Computed values

TiPt3SSe7 (Pm) was studied in PBE+D3(BJ), where its mean distance between the titanium site and the 6 closest atoms equals 2.573 angstrom.
Within r2SCAN, Ge3TiO8 (P2/m) is found to have a mean distance between the titanium site and the 6 closest atoms of 1.949 angstrom.
Hf2Ti3SiCN3 (Imm2) was studied in PBEsol (remark: doubtful: the cells may differ in a second way, such as a distortion that only some of them made, so their differences needn't come from the stated change), where its mean distance between the titanium site and the 6 closest atoms equals 2.324 angstrom.
TiSi3O8 (C2/m) was studied in r2SCAN, where its mean distance between the titanium site and the 6 closest atoms equals 1.928 angstrom.
TiPtS2Se2 (C2/m) was studied in PBE+D3(BJ), where its mean distance between the titanium site and the 6 closest atoms equals 2.480 angstrom.
Within PBE+D3(BJ), ordered Hf0.75Ti0.25S2 (P2/m) is found to have a mean distance between the titanium site and the 6 closest atoms of 2.444 angstrom.
Within r2SCAN, ordered Hf0.5Ti0.5C (Cm) is found to have a mean distance between the titanium site and the 6 closest atoms of 2.232 angstrom.
Ti5Al3N8 (C2/m) was studied in r2SCAN, where its mean distance between the titanium site and the 6 closest atoms equals 2.125 angstrom.
Hf2Ti2S7Se (Cm) was studied in r2SCAN, where its mean distance between the titanium site and the 6 closest atoms equals 2.463 angstrom.
Within PBE+D3(BJ), TiZrTaNbS8 (P2/m) is found to have a mean distance between the titanium site and the 6 closest atoms of 2.437 angstrom.